First-principles data

We ran r²SCAN on HSE06 geometries on the Cuᵢ-La_Al associate in alpha-Al₂O₃ (charge 0, spin 1/2, about C1 symmetry, nucleus: Cu with 3 O at 1.95 to 2.00 Å and 1 Al at 2.17 Å, part of the defect and with the most spin) (remark: not checked against measurements; this charge is never the stable one) and found that its quadrupole coupling eQVzz/h of ⁶³Cu is 13.7 MHz.

We ran PBEsol on HSE06 geometries on Cu on Zn's site next to In on Zn's site in wurtzite ZnO (P63mc) (charge +1, spin 1/2, about C1 symmetry, nucleus: Cu with 4 O at 1.91 to 2.14 Å, part of the defect and with the most spin) (remark: not checked against measurements) and found that its quadrupole coupling eQVzz/h of ⁶³Cu is 79.3 MHz.

When the Cuᵢ-Mg_Hf associate in monoclinic HfO₂ (charge 0, spin 1/2, about C1 symmetry, nucleus: Cu with 4 O at 1.90 to 1.95 Å, 1 Mg at 2.46 Å and 1 Hf at 2.65 Å, part of the defect and with the most spin) is calculated with r²SCAN on HSE06 geometries (remark: not checked against measurements), the quadrupole coupling eQVzz/h of ⁶³Cu is 23.8 MHz.

We ran hybrid DFT (HSE06) on Cu at the B position in cubic boron nitride (charge -1, spin 1/2, about Cs symmetry, nucleus: Cu with 4 N at 1.81 to 1.82 Å, part of the defect and with the most spin) (remark: not checked against measurements) and found that its quadrupole coupling eQVzz/h of ⁶³Cu is 77.1 MHz and its field-gradient asymmetry η is 0.05.